Simulation summary

[r2SCAN on r2SCAN+rVV10 geometries] bare wurtzite ZnO(10-10), surface O atom (bonded to 3 Zn, and to Mo of the adsorbate; 0.1 Å above the adsorbate-free surface's top heavy atom; O-Zn 2.08 to 2.12 Å, O-adsorbate Mo 1.96 Å) beside the adsorbed product of the step MoO2Cl2 → MoO2Cl* + Cl*, coverage 0.75 per nm² (remark: the product may have lower forms): ground-state Bader charge of O = -1.20 e, final-state Bader charge of O, including the core-hole charge = -0.78 e
[rev-vdW-DF2] CHCHCHCCH* + O* -> CHCCHCHC* + OH* on Ru (10-11) (remark: this method missed its lab check): barrier height from the separately adsorbed reactants = 1.17 eV
[CCSD(T)//PBE0-D3(BJ)] gas-phase reaction CH3C(CH2)NCH2 → CH2CNCH2 + CH3 (remark: not checked against measurements): 298 K enthalpy of reaction = 371.9 kJ mol⁻¹
[HSE06 on r2SCAN+rVV10 geometries] nitrogen-doped t-Hf0.5Zr0.5O2 (P42/nmc), anion-site dopant fraction 9.38%, compensating oxygen-vacancy fraction 4.69% of O sites, unstressed, disorder represented by a single Hf16Zr16O55N6 quasirandom cell (remark: the same calculation in r2SCAN+rVV10 missed its lab check; a more distorted form of the stress-free polar phase is lower): energy difference from the polar Pca2_1 phase, E − E(Pca2_1) = -46.0 meV per formula unit
[RPBE ΔSCF on r2SCAN+rVV10 geometries] bare Cu(100) surface, surface Cu atom (bonded to 12 Cu; 1.7 Å below the surface's top heavy atom; one of 16 alike): BE(Cu 2p3/2) relative to the Fermi edge with single-line experimental calibration = 932.77 eV, copper 2p3/2 core-electron binding energy shift (ΔCEBE) from the same level in the substrate = -0.04 eV
[PBEsol] Mo [Im-3m], interstitial nitrogen atom at a ⟨100⟩-type edge dislocation, b = ⟨100⟩, line direction ⟨011⟩, slip plane (011), defect spacing of 8.9 Å along the line: distance between N and its closest neighboring atom at the core = 2.07 Å, q_Löwdin(N) at the dislocation core = -0.67 e, lowest-energy site to core center distance = 3.2 Å, excess Voronoi volume of its most stable site in the clean dislocation core = 14.4 %
[rev-vdW-DF2//r2SCAN+rVV10] clean TiN(100) surface, reaction [C6H5N]H* + TiCl4 → [C6H5N]TiCl3* + HCl at a full inhibitor layer of aniline (bound by aniline → C6H6N* + ½ H2; 4.5 per nm²), less one molecule per cell,, 1.78 nm² of surface per supercell (remark: not checked against measurements; a lower path may exist; the top may be a constrained point on the way into the layer): transition-state energy referenced to the reactants at infinite separation = 0.09 eV
[r²SCAN] amorphous Ga-Zn-O with Ga:Zn = 2:1, O atom (bonded to 2 Ga and 1 Zn; 3.31 Å from the defect) at an O vacancy holding one H (charge -1; as H on metal; the missing O was bonded to 2 Ga and 1 Zn; nearest metals Ga at 1.4 Å, Zn at 1.5 Å, Ga at 2.1 Å, Zn at 3.1 Å and Ga at 3.3 Å) (remark: not checked against measurements; a learned potential made the glass; metals trap two of the electrons, and in HSE06 such forms are almost never as stable as charge +1; without the cell's charged background, about 0.2 eV higher per unit of positive charge; with the core hole its sign may differ): initial-state chemical shift of the O 1s binding energy from its mean in the defect-free film = -0.29 eV, O 1s binding energy shift in the initial-state approximation, relative to the same atom without the defect = -0.24 eV